DFT results

Crystal  Symmetry  System  Functional  Remark  Net spin on the atom (in its Voronoi cell) [electrons]
diamond cubic silicon  Fd-3m  zinc interstitial, charge +1, spin 1/2, about Td symmetry, nucleus: Si with 4 Si at 2.35 to 2.36 Å, 4.54 Å from the atom with the most spin, mean of 12 alike  r2SCAN on HSE06 geometries  probably depends on the cell's size  0.010